According to DFT (LDA), an indium dopant on a tin site in SnGeS<sub>4</sub> [P3m1] (1 out of 4) has a calculated electronic gap between occupied and empty levels of 0.000 eV.
At the DFT-PBEsol level, an indium dopant on a lead site (site 1 of 2) in Pb<sub>4</sub>SnSe<sub>5</sub> [I4/mmm] (x_In = 12.5%) shows a calculated electronic gap between occupied and empty levels of 0.000 eV.
At the DFT-HSE06 level, a vanadium dopant on a chromium site in a sheet of GeCrTe<sub>3</sub> (x_V = 16.7%) shows a calculated electronic gap between occupied and empty levels of 1.070 eV, a total spin moment per cell of 17 Bohr magnetons and a maximum atom-resolved spin moment of 3.430 Bohr magnetons.
According to DFT-HSE06, a neutral Ta vacancy (site 2 of 3) in SrTaNO2 [C2/m] (40-atom cell) has a calculated electronic gap between occupied and empty levels of 0.088 eV and a maximum atom-resolved spin moment of 0.886 Bohr magnetons.
At the AM05 level, the neutral germanium vacancy in SnGeSi<sub>6</sub> [R3m] (simulation box of 32 atoms) shows a calculated electronic gap between occupied and empty levels of 0.000 eV.
According to PBE0, neutral interstitial nitrogen in Y<sub>2</sub>Sc<sub>3</sub>AlN<sub>6</sub> [C2/m] (simulation box of 36 atoms) (remark: doubtful: the step to a band edge, which was taken from another method's bands, may not hold here) has a calculated electronic gap between occupied and empty levels of 0.000 eV.
According to PBEsol0, an iron dopant on a cobalt site in H<sub>4</sub>CoO<sub>2</sub>Cl<sub>2</sub> [C2/m] (1 out of 4) has a calculated electronic gap between occupied and empty levels of 3.913 eV, a total spin moment per cell of 13 Bohr magnetons and a maximum atom-resolved spin moment of 3.667 Bohr magnetons.
At the DFT-r2SCAN level, a substitutional arsenic dopant in BC8 Si (x_As = 1.56%) shows a calculated electronic gap between occupied and empty levels of 0.000 eV.
At the DFT (LDA) level, a gallium dopant on a germanium site (site 3 of 3) in GeSi<sub>3</sub> [P3m1] (1 out of 9) shows a calculated electronic gap between occupied and empty levels of 0.000 eV.
At the DFT-HSE06 level, neutral interstitial chlorine in CdCl<sub>2</sub> [R-3m] (simulation box of 48 atoms) shows a calculated electronic gap between occupied and empty levels of 2.010 eV, a total spin moment per cell of 1 Bohr magnetons and a maximum atom-resolved spin moment of 0.458 Bohr magnetons.
According to DFT (LDA), Mo<sub>2</sub>S<sub>3</sub>Te [P-6m2] has a calculated electronic gap between occupied and empty levels of 0.000 eV.
At the DFT-PBEsol level, SnTe [I4/mmm] (biaxially strained by +1% in the (001) plane) (remark: doubtful: the k-points may have missed a band edge, or a crossing of bands) shows a calculated electronic gap between occupied and empty levels of 0.125 eV.
At the vdW-DF-cx level, a neutral Cu interstitial in SnSi3CGe3 [R3m] (32-atom cell) shows a calculated electronic gap between occupied and empty levels of 0.000 eV.
According to DFT (LDA), a tin dopant on an indium site (next to 4 As) in In<sub>2</sub>AsSb [P-4m2] (x_Sn = 6.25%) has a calculated electronic gap between occupied and empty levels of 0.000 eV.
According to PBE0, the neutral germanium vacancy in Ge<sub>3</sub>N<sub>4</sub> [I-43d] (simulation box of 28 atoms) has a calculated electronic gap between occupied and empty levels of 2.340 eV, a total spin moment per cell of 4 Bohr magnetons and a maximum atom-resolved spin moment of 0.572 Bohr magnetons.
At the DFT-PBE level, CaB<sub>6</sub> [Pm-3m] shows a calculated electronic gap between occupied and empty levels of 0.000 eV.